First-principles data

Formula	Space group	Case	Method	¹¹⁵In nuclear quadrupole coupling constant [MHz]	Spin density integrated over the atom's Voronoi cell [electrons]
bixbyite In2O3	Ia-3	Os on In's site, charge +3, spin 1, on the In site with 6 O at a mean 2.19 Å, about C2 symmetry, nucleus: In with 6 O at 2.13 to 2.41 Å, 3.43 Å from the atom with the most spin, mean of 2 alike	PBEsol on HSE06 geometries	196	0.011